First-principles data

crystal	symmetry	experiment	functional	result
AgSbSBr2	Cmcm	-	r²SCAN+rVV10	hole eff. mass (c direction) 0.70 m₀; m*h,b 0.72 m₀; hole effective mass along the a axis 3.1 m₀
C18H12O4S4	P-1, triclinic	-	r²SCAN+rVV10	effective mass of holes at 6° to the b-axis 0.96 m₀; hole effective mass along a direction 18° from [1−11] 7.6 m₀; hole effective mass along a direction 23° from [10−1] 31 m₀
K2RhO2F	P-3m1	-	r²SCAN	basal-plane hole effective mass 5.1 m₀
Sm4O4Se3	Amm2, orthorhombic	-	r²SCAN	m*h,b 0.43 m₀; hole effective mass along the a axis 0.56 m₀; hole eff. mass (c direction) 3.1 m₀
γ-orthorhombic B	-	B (β-rhombohedral, R-3m): hole mass = 1.8 m_e	r²SCAN	hole eff. mass (c direction) 0.36 m₀; hole effective mass along the a axis 0.77 m₀; m*h,b 1.5 m₀
C8H14N6S2Zn	P-1, triclinic	-	r²SCAN+rVV10	hole band mass in a direction inclined at 15° to [100] 2.0 m₀; hole eff. mass (4° from c) 4.6 m₀; hole mass 4° off the (010) normal 15 m₀
C4H14CaN2O7	P-1, triclinic	-	r²SCAN+rVV10	hole effective mass along the a axis 1.1 m₀; hole effective mass at 15° from the normal to the ab plane 22 m₀; effective mass of holes at 20° to the b-axis 42 m₀
KPO3	P2_1/c, monoclinic	-	r²SCAN	hole eff. mass (5° from c) 22 m₀; m*h,b 49 m₀
Na2Pb2C3O9	Amm2, orthorhombic	-	r²SCAN	hole effective mass along the a axis 0.88 m₀; m*h,b 1.0 m₀; hole eff. mass (c direction) 2.6 m₀
K6OBr4	R-3c, rhombohedral	-	r²SCAN+rVV10	hole eff. mass (c direction) 6.4 m₀
GaFeAg2O4	P-3m1, trigonal	-	r²SCAN+U	basal-plane hole effective mass 3.5 m₀; hole eff. mass (c direction) 4.9 m₀
TcLa2O6	P2_1/c, monoclinic	-	r²SCAN	hole effective mass along a direction 6° from [10−1] 3.7 m₀; m*h,b 6.8 m₀; hole effective mass along a direction 25° from [101] 7.2 m₀
La8Si5ON14	P-1, triclinic	-	r²SCAN	hole effective mass at 3 degrees from the direction perpendicular to the bc plane 0.57 m₀; effective mass of holes at 3° to the b-axis 3.4 m₀
Rb4BeO3	P-1	-	r²SCAN	hole effective mass along a direction 4° from [1−10] 4.8 m₀; hole effective mass along a direction 14° from [11−1] 16 m₀; hole eff. mass (14° from c) 27 m₀
CrCaP2O7	P-1, triclinic	-	r²SCAN+U	hole effective mass along a direction 21° from [1−11] 31 m₀
C13H14N2	P-1, triclinic	-	r²SCAN+rVV10	hole effective mass along a direction 22° from [110] 4.2 m₀; hole effective mass along a direction 13° from [011] 5.8 m₀; hole effective mass along a direction 16° from [1−11] 13 m₀
CdC10N2H8Br2	Cmmm, orthorhombic	-	r²SCAN+rVV10	hole eff. mass (c direction) 0.41 m₀; m*h,b 17 m₀; hole effective mass along the a axis 26 m₀
Cs2CaCdBr6	P-3m1	-	r²SCAN+rVV10	basal-plane hole effective mass 1.6 m₀; hole eff. mass (c direction) 33 m₀
FeAt2	Ibam, orthorhombic	-	r²SCAN+rVV10	hole eff. mass (c direction) 3.9 m₀
In2Cd3Cl8	C2/m, monoclinic	-	r²SCAN+rVV10	hole effective mass at 9 degrees from the direction perpendicular to the bc plane 1.2 m₀; m*h,b 3.0 m₀; hole eff. mass (9° from c) 3.3 m₀
LiCu2BP2O10H2	P2_12_12_1, orthorhombic	-	r²SCAN	hole effective mass along the a axis 15 m₀; m*h,b 50 m₀
Ca4BiSbI2	P2/m	-	r²SCAN+rVV10	m*h,b 0.62 m₀; hole eff. mass (c direction) 1.2 m₀; hole effective mass perpendicular to the bc plane 2.0 m₀
CrAlCu2O4	P-3m1, trigonal	-	r²SCAN+U	basal-plane hole effective mass 3.1 m₀; hole eff. mass (c direction) 24 m₀
GdFe(CN)6·4H2O	Cmcm	-	r²SCAN+rVV10	m*h,b 3.6 m₀; hole effective mass along the a axis 7.2 m₀; hole eff. mass (c direction) 11 m₀
C15H16O2	P2_1, monoclinic	-	r²SCAN+rVV10	m*h,b 8.4 m₀; hole eff. mass (3° from c) 21 m₀
Cs4SeF2	Cmcm	-	r²SCAN+rVV10	hole effective mass along the a axis 1.3 m₀; m*h,b 28 m₀
LaK2SbTe4	P2/m, monoclinic	-	r²SCAN+rVV10	hole band mass in a direction inclined at 3° to [100] 0.40 m₀; m*h,b 1.4 m₀; hole effective mass at 3° from the normal to the ab plane 4.3 m₀
BiTeSe	C2/m, monoclinic	-	r²SCAN+rVV10	m*h,b 0.14 m₀; hole effective mass at 3° from the normal to the ab plane 0.42 m₀; hole band mass in a direction inclined at 3° to [100] 0.76 m₀
GaLiP2Se6	P-31c, trigonal	-	r²SCAN+rVV10	basal-plane hole effective mass 0.67 m₀
LiFeP2O7	C2	-	r²SCAN+U	hole effective mass along a direction 25° from [101] 1.7 m₀; m*h,b 9.3 m₀; hole effective mass along a direction 4° from [10−1] 13 m₀
PdNiCsF6	C2, monoclinic	-	r²SCAN+U	hole effective mass along the a axis 7.4 m₀
KNiFeP2O8	P2_1/c, monoclinic	-	r²SCAN+U	hole effective mass along the a axis 3.0 m₀; m*h,b 15 m₀; mh* (⊥ ab plane) 39 m₀